First-principles data

DFT-HSE06 predicts that GaAsS4 (space group #82) (remark: doubtful) has a hole eff. mass (directional harmonic avg.) of 0.633 m_0.
DFT-r2SCAN gives RbTaF3 (space group #221) (-2.25% biaxial strain in the (001) plane, other dimensions held) a density of states within about 0.2 eV of the Fermi energy of 1.023 states/eV per atom, an energy relative to the unstrained structure of 9.851 meV per atom and an average in-plane stress (tensile positive) of -4.925 GPa.
SOGGA11 predicts that Ag2Al2SSe3 (space group C2) has an electron effective mass of 0.22 m_0.
OFR2 gives HfTaGaC (space group #164) a heat of formation of -0.71 eV/atom.
PET-MAD-S 1.6 (machine-learned potential) predicts that ScPtGa (space group #189) has a volume of 17.2 A^3/atom.
DFT-r2SCAN gives Fe3MoAl2 (space group #156) a volume of 13.2 A^3/atom.
HISS predicts that TiNb5 (space group #187) has a density of states within about 0.4 eV of the Fermi energy of 0.782 states/eV per atom, a Voigt–Reuss–Hill shear modulus of 33.47 GPa, a Hill Young's modulus E_H of 94.09 GPa, a maximum zone-centre vibrational frequency of the computational cell of 310.2 1/cm and a VRH Poisson's ratio of 0.406.
DFT-PBEsol predicts that ZrVC (space group #11) has a volume of 13.8 A^3/atom.